Calculated properties

1. amorphous InGaZnO₄ cooled from the melt at 3 K/ps, O atom (bonded to 2 Ga and 1 Zn; 3.21 Å from the defect) at an O vacancy holding one H (charge +1; as H on metal; the missing O was bonded to 1 Ga and 2 Zn; nearest metals Ga at 1.5 Å, Zn at 2.0 Å, Zn at 2.6 Å, Ga at 2.9 Å and Ga at 2.9 Å): DFT-r2SCAN (remark: not checked against measurements; a learned potential made the glass; includes a lasting rearrangement of the glass; without the cell's charged background, about 0.2 eV higher per unit of positive charge; with the core hole its sign may differ) ΔEB(O 1s, initial state) with respect to the pristine-film O average 0.20 eV, initial-state chemical shift of the O 1s XPS binding energy from the same atom's defect-free value -0.18 eV